Simulation summary

Calculations on Ti(OMe)4 adsorbed on amorphous SiO2 with 4.1 OH per nm² (undissociated, 0.69 molecules/nm²) with r²SCAN+rVV10 (remark: one small patch, and a learned potential made the glass; the surface is metastable, as it has a lower form) yield a net atoms-in-molecules (Bader) charge on the adsorbate of -0.05 e and an E_vac(after adsorption) − E_vac(before adsorption) of -0.76 eV. With RPBE, we obtain for Br₂ on a distorted clean cubic TaN(100) surface (coverage 0.65 per nm², reacted: split into 2 × Br (on Ta), 1 Br-Br bond opened) (remark: the thin slab distorts; the surface is metastable, as it has a lower form) a closest bonding distance of adsorbate Br to surface Ta of 2.58 Å.